The (3-10) face of Sr6YMn(BO3)6 (space group No. 2) (top layer 2 O, then O) was studied in r²SCAN+U, where its E − E_VBM of occupied surface states equals 0.62 eV, its empty surface state depth below EC equals 0.20 eV and its isotropic surface stress f (tensile positive) equals 1.1 N/m. The (011) face of Ag2VO(P2O7) (space group No. 14) (top layer Ag (out of Ag2O), then half a plane of O, half a plane of O, AgO (out of Ag2O) and O) was studied in r²SCAN+U, where its E − E_VBM of occupied surface states equals 0.13 eV and its isotropic surface stress f (tensile positive) equals 0.1 N/m. Within DFT-r2SCAN, the (101) face of Ba2Sc2(B2O5)(BO3)2 (space group No. 15) (top layer half a plane of ScO2, then BO) is found to have an E − E_VBM of occupied surface states of 0.59 eV and an isotropic surface stress f (tensile positive) of 0.9 N/m. Within DFT-r2SCAN, the (001) face of WSiO5 (space group No. 15) (top layer half a plane of SiO, then O) is found to have an E − E_VBM of occupied surface states of 0.55 eV and an isotropic surface stress f (tensile positive) of -1.6 N/m. Within DFT-r2SCAN, the (100) face of hafnium tungstate (space group No. 198) (top layer 2 O, then O and W) is found to have an E − E_VBM of occupied surface states of 0.83 eV, an empty surface state depth below EC of 0.12 eV and an isotropic surface stress f (tensile positive) of 0.6 N/m. Within r²SCAN+U, the (10-14) face of molybdenum(III) fluoride (space group No. 167) (top layer F, then MoF) is found to have an E − E_VBM of occupied surface states of 0.51 eV, an empty surface state depth below EC of 0.75 eV and an isotropic surface stress f (tensile positive) of 0.5 N/m. Within DFT-r2SCAN, the (310) face of lanthanum oxysulphate (space group No. 15) (top layer O, then 4 O) is found to have an E − E_VBM of occupied surface states of 0.33 eV, an empty surface state depth below EC of 0.11 eV and an isotropic surface stress f (tensile positive) of 2.0 N/m. The (010) face of yttrium oxytungstate (space group No. 19) (top layer half a plane of Y, then 4 O, 3 O, YO, Y, 3 O, W2O, W2O, 3 O, Y, YO, 3 O, 4 O, 4 Y and 4 O) was studied in DFT-r2SCAN, where its E − E_VBM of occupied surface states equals 0.28 eV and its isotropic surface stress f (tensile positive) equals -0.6 N/m. The (010) face of Sr2GaAsSe5 (space group No. 36) (top layer AsSe, then Se) was studied in r²SCAN+rVV10, where its E − E_VBM of occupied surface states equals 0.28 eV, its empty surface state depth below EC equals 0.22 eV and its isotropic surface stress f (tensile positive) equals 0.4 N/m. Within DFT-r2SCAN, the (011) face of hafnium(IV) selenite (space group No. 14) (top layer O, then Se and O) is found to have an E − E_VBM of occupied surface states of 1.26 eV, an empty surface state depth below EC of 0.12 eV and an isotropic surface stress f (tensile positive) of 0.5 N/m. Within DFT-r2SCAN, the (100) face of Zn4B6O12Te (space group No. 217) (top layer half a plane of B, then 2 Zn) is found to have an E − E_VBM of occupied surface states of 1.05 eV, an empty surface state depth below EC of 0.21 eV and an isotropic surface stress f (tensile positive) of -1.6 N/m. Within DFT-r2SCAN, the (110) face of barium indium tantalate (space group No. 225) (top layer 2 O, then Ba2InTaO2) is found to have an E − E_VBM of occupied surface states of 0.47 eV, an empty surface state depth below EC of 2.42 eV and an isotropic surface stress f (tensile positive) of 0.0 N/m. Within DFT-r2SCAN, the (100) face of Ba2IrO5 (space group No. 62) (top layer Ba (out of BaIr), then 2 O, O, Ir (out of BaIr) and BaO) is found to have an E − E_VBM of occupied surface states of 0.51 eV and an isotropic surface stress f (tensile positive) of 0.7 N/m. Within DFT-r2SCAN, the (011) surface of Ba2P2TeO9 (space group P-1) (ending in O over O and Te) is found to have an E − E_VBM of occupied surface states of 0.16 eV, an empty surface state depth below EC of 0.21 eV and an isotropic surface stress f (tensile positive) of 0.3 N/m. Within r²SCAN+rVV10, the (001) face of Ba3Al2P4 (space group No. 62) (top layer Ba, then P) is found to have an E − E_VBM of occupied surface states of 0.13 eV and an isotropic surface stress f (tensile positive) of 0.6 N/m. Within DFT-r2SCAN, the (100) surface of BaMo2TeO9 (space group P21) (ending in O (out of 3 O) over 2 O (out of 3 O) and Mo2O) is found to have an E − E_VBM of occupied surface states of 0.63 eV and an isotropic surface stress f (tensile positive) of -0.3 N/m. Within DFT-r2SCAN, the (110) surface of ZrMo2O8 (space group C2/c) (ending in O over half a plane of Mo, O, O, 2 O and MoO) is found to have an E − E_VBM of occupied surface states of 0.64 eV and an isotropic surface stress f (tensile positive) of -0.6 N/m. The (101) face of PtP2O6 (space group No. 53) (top layer half a plane of O, then O and P) was studied in DFT-r2SCAN, where its E − E_VBM of occupied surface states equals 0.26 eV, its empty surface state depth below EC equals 1.57 eV and its isotropic surface stress f (tensile positive) equals 1.4 N/m. Within r²SCAN+rVV10, the (10-11) face of RbTbS2 (space group No. 166) (top layer half a plane of Rb, then S) (remark: 4f levels left out) is found to have an E − E_VBM of occupied surface states of 0.14 eV and an isotropic surface stress f (tensile positive) of 0.4 N/m. Within DFT-r2SCAN, the (010) face of Cs3Yb(SO4)3 (space group No. 9) (top layer CsO, then Cs) is found to have an E − E_VBM of occupied surface states of 0.12 eV and an isotropic surface stress f (tensile positive) of 0.1 N/m. Within DFT-r2SCAN, the (010) face of LaAuO3 (space group No. 57) (top layer LaO2, then Au) is found to have an E − E_VBM of occupied surface states of 0.18 eV and an isotropic surface stress f (tensile positive) of 1.5 N/m. The (110) face of ScCrF6 (space group No. 225) (top layer half a plane of F, then ScCrF2) was studied in r²SCAN+U, where its E − E_VBM of occupied surface states equals 0.82 eV, its empty surface state depth below EC equals 0.28 eV and its isotropic surface stress f (tensile positive) equals -0.4 N/m. The (001) surface of SrS3 (space group P-421m) (ending in 2 S over S) was studied in DFT-r2SCAN, where its E − E_VBM of occupied surface states equals 0.49 eV and its isotropic surface stress f (tensile positive) equals 0.6 N/m. Within DFT-r2SCAN, the (10-1) face of SrCuSbOSe2 (space group No. 11) (top layer Cu, then Se) is found to have an E − E_VBM of occupied surface states of 0.13 eV and an isotropic surface stress f (tensile positive) of -0.1 N/m.